Compound, Symmetry, Case, Functional, Remark, Result
orthorhombic GeTaCSn, Pmm2, at 10 GPa, DFT (PBE), -, "near-Fermi-level density of states (DOS, window half-width ≈ 0.2 eV) 0.462 states/eV per atom"
hexagonal Li2AuP, P6_3/mmc, -1.2% biaxial strain in the (0001) plane, DFT-LDA, -, "near-Fermi-level density of states (DOS, window half-width ≈ 0.2 eV) 0.081 states/eV per atom"
trigonal Mo3Se4Te2, P-3m1, -, DFT (PBE), doubtful, "near-Fermi-level density of states (DOS, window half-width ≈ 0.2 eV) 0.309 states/eV per atom"
tetragonal Li2PbNAs, P4/mmm, +1% biaxial strain in the (001) plane, DFT-LDA, -, "near-Fermi-level density of states (DOS, window half-width ≈ 0.2 eV) 0.515 states/eV per atom; strain energy per atom 1.519 meV/atom; avg. in-plane stress (+ = tension) 1.572 GPa"
cubic Pr3Tl, Pm-3m, on the lattice of La3Tl, DFT (PBE), doubtful, "near-Fermi-level density of states (DOS, window half-width ≈ 0.2 eV) 6.424 states/eV per atom"
trigonal SnMoS2Se2, P3m1, +1.6% biaxial strain in the (0001) plane, optB86b-vdW, -, "near-Fermi-level density of states (DOS, window half-width ≈ 0.2 eV) 0.236 states/eV per atom"
tetragonal MoAl3, P4/mmm, -, DFT (PBEsol), -, "near-Fermi-level density of states (DOS, window half-width ≈ 0.2 eV) 0.565 states/eV per atom; avg. Fermi velocity vF 5.487 10⁵ m/s"
monoclinic Zr3Ti2N5, C2/m, +4.5% shear strain between [001] and [010], revPBE, -, "near-Fermi-level density of states (DOS, window half-width ≈ 0.2 eV) 0.394 states/eV per atom"